When an isolated sheet of CrPI (two layers, parallel, P over Cr) is calculated with rSCAN (remark: doubtful), the work function is 4.8 eV.

When an isolated sheet of GeBi2SeTe3 (two layers, turned 180°, Se over Bi) is calculated with DFT-PBEsol (remark: doubtful), the work function is 3.9 eV.

We ran PBE+D3(BJ) on an isolated sheet of GeSSe (two layers, turned 180°, S over Se) (remark: doubtful) and found that its work function is 5.5 eV.

We ran DFT (LDA) on an isolated sheet of InPN2 (two layers, turned 180°, N over N) (remark: doubtful) and found that its work function is 4.4 eV.

When a sheet of VS2 is calculated with DFT (LDA) (remark: doubtful), the work function is 6.2 eV.

When a sheet of TaS2 (two layers, turned 180°, S over S) is calculated with r2SCAN+rVV10, the work function is 5.1 eV.

When a sheet of CuAl2S4 (two layers, turned 180°, S over S) is calculated with PBEsol+D3(BJ) (remark: doubtful), the work function is 6.6 eV.

When a sheet of NiSO (two layers, turned 180°, O over O) is calculated with DFT (LDA) (remark: doubtful), the work function is 5.4 eV.